First-principles data

hydroxylated monoclinic HfO2(-111), with 2.3 terminal OH and 2.3 bridging OH per nm², reaction O-H* + SiBr4 → O-SiBr3* + HBr (first ligand exchange), lateral cell size 1.31 nm²
functional: RPBE//r2SCAN+rVV10
remark: not checked against measurements; other bonds change too
energy of the separated products relative to the separated reactants: 0.22 eV
desorption energy of the gas-phase product: -0.98 eV

low-cristobalite SiO2(101) carrying 4.9 single (Q³) SiOH groups per 100 Å², reaction O-Si(SiCl3)Cl2* + H2O → O-SiCl2(OH)* + SiHCl3 (co-reactant's ligand exchange; following O-H* + Si2Cl6 → O-Si(SiCl3)Cl2* + HCl; the grafted Si is bonded to one O of the surface; SiCl3 = trichlorosilyl), lateral cell size 1.63 nm²
functional: transition-state theory on HSE06-D3(BJ)//r2SCAN+rVV10 with a CCSD(T) cluster correction
remark: r2SCAN+rVV10 missed its lab check on barriers; a higher saddle may lie on the way; other bonds change too
log_10 r for barrier crossing from the gas phase (r in s⁻¹ per unoccupied site, p = 1 Torr, T = 100 °C): -16.1
log_10 r for barrier crossing from the gas phase (r in s⁻¹ per unoccupied site, p = 1 Torr, T = 200 °C): -12.3
log_10 r for barrier crossing from the gas phase (r in s⁻¹ per unoccupied site, p = 1 Torr, T = 300 °C): -9.9
log_10 r for barrier crossing from the gas phase (r in s⁻¹ per unoccupied site, p = 1 Torr, T = 400 °C): -8.1
common logarithm of the rate coefficient in s⁻¹ for reaction from the adsorbed state at T = 100 °C: -13.6
common logarithm of the rate coefficient in s⁻¹ for reaction from the adsorbed state at T = 200 °C: -8.1